DFT results

At the GGA-PBEsol level, cubic ordered Cd₀.₂₅Hg₀.₇₅S in P4̄3m, #215 shows a formation energy from the elements of -0.31 eV/atom.